Computed values

Q: What does r2SCAN give for P on Si's site with added H near the interface of SiO2 on the polar faces of 4H-SiC (3.2 Å into the 4H-SiC from interface 1, the Si face, (0001), of 4H-SiC against SiO2) (remark: one site in one model; the passivant doesn't stay bonded at the defect; the same calculation in HSE06 missed its lab check)?
A: The thermodynamic transition level ε(+2/0) relative to the 4H-SiC valence band maximum is 0.96 eV.